DFT results

Formula	Space group	System	Functional	Remark	Result
TaOBr3	C2/m	-	r2SCAN+D3(BJ)	-	lowest optical phonon frequency at Γ (imaginary shown as negative) 29.17 cm^-1
3R-silver chromite	-	-	r²SCAN	-	lowest optical phonon frequency at Γ (imaginary shown as negative) 90.92 cm^-1
magnesium metasilicate ilmenite	-	uniaxial strain ε = +2% along [0001]	rigid-ion Morse (force field)	-	lowest optical phonon frequency at Γ (imaginary shown as negative) 183.0 cm^-1
PbIn3	Cmmm	-	PET-OMAD-S (machine-learned potential)	doubtful	lowest optical phonon frequency at Γ (imaginary shown as negative) 33.44 cm^-1
HgCo2Ti	Fm-3m	-	GGA-PBE	-	lowest optical phonon frequency at Γ (imaginary shown as negative) 183.3 cm^-1
Al4Se3S	P3m1	-	PET-OMat-S+D3(BJ) (machine-learned potential)	-	lowest optical phonon frequency at Γ (imaginary shown as negative) 11.68 cm^-1
ReSeTe	-	sheet, on the lattice of WSeTe	GGA-PBE	-	lowest optical phonon frequency at Γ (imaginary shown as negative) 90.88 cm^-1
Ti2YSi2	P-3m1	-	PET-OMat-S (machine-learned potential)	-	lowest optical phonon frequency at Γ (imaginary shown as negative) 128.7 cm^-1
ordered Cd0.5Zn0.5Se0.5Te0.5	R3m	uniaxial strain ε = +1.5% along [1-100]	Stillinger-Weber (force field)	-	lowest optical phonon frequency at Γ (imaginary shown as negative) 68.53 cm^-1
Ti5TaC4Si2	P-3m1	-	PET-OMat-S (machine-learned potential)	-	lowest optical phonon frequency at Γ (imaginary shown as negative) 73.16 cm^-1
AgKBr2	P-3m1	-	PBE+D3(BJ)	-	lowest optical phonon frequency at Γ (imaginary shown as negative) 61.49 cm^-1; one-third of the trace of the high-frequency dielectric tensor 3.716; n_∞ (orientational average) 1.928; birefringence (n_e − n_o) -0.082
ordered Na0.5Li0.5C	Imm2	-	r2SCAN+D3(BJ)	-	lowest optical phonon frequency at Γ (imaginary shown as negative) 174.3 cm^-1